{"formula": "ScBi2O4Cl", "sg": "P4/mmm", "xc": "r2SCAN+rVV10", "bulk modulus [GPa]": 89}